First-principles data

silicon, interstitial Pt atom (Pt_i), charge +1, spin 1/2, about C2h symmetry, nucleus: Si with 4 Si at 2.36 to 2.37 Å, 5.96 Å from the atom with the most spin, mean of 4 alike; HSE06 (remark: probably depends on the cell's size; the isotropic part lacks core polarization); ²⁹Si a_iso: -2.48 MHz; silicon-29 dipolar hyperfine coupling constant (A∥ − A_iso)/2: -2.11 MHz